We ran r2SCAN+rVV10 on the orthorhombic CaCl2(100)/anti-Ruddlesden–Popper Ca4Bi2O(001) interface and found that its work of separation is 0.477 J/m², its shortest distance across is 2.64 Å and its interface dipole is 1.47 eV.

We ran r2SCAN+rVV10 with HSE06 band edges on half-Heusler NdPdBi(110) on tetragonal CuInSe2(110) (remark: 4f levels left out) and found that its valence offset (film less substrate) is 1.14 eV and its conduction offset (film less substrate) is 0.613 eV.

When the δ-NbN(100)/cubic HfN(100) interface is calculated with r2SCAN+rVV10, the work of separation is 3.94 J/m², the shortest distance across is 2.14 Å and the contact potential is 1.01 eV.

We ran r2SCAN+rVV10 on Fm-3m Ba2MgWO6(100) on Pm-3m BaSnO3(100) and found that its work of separation is 3.01 J/m², its shortest distance across is 2.01 Å and its interface dipole is -1.97 eV.

We ran r2SCAN+rVV10 with HSE06 band edges on a tetragonal ZrH2(101) contact on cubic InAs(110), coincidence cell 2 (remark: this method failed a lab check: a barrier's change between two metals on one substrate) and found that its electron barrier is -0.636 eV and its hole barrier is 0.927 eV.

When Fm-3m TiN(100) on R-3m Bi2Te3(0001) is calculated with r2SCAN+rVV10, the shortest distance across is 3.07 Å and the interface dipole is -1.24 eV.

When a hexagonal Pm(0001) contact on tetragonal Pr2O2Te(101), coincidence cell 2 is calculated with r2SCAN+rVV10 with HSE06 band edges (remark: this method failed a lab check: a barrier's change between two metals on one substrate; 4f levels left out), the electron barrier is 0.319 eV and the hole barrier is 1.93 eV.

When the cubic MgAg(110)/monoclinic Y2SiO5(20-1) interface is calculated with r2SCAN+rVV10 (remark: this method failed a lab check: work of separation), the work of separation is 1.06 J/m².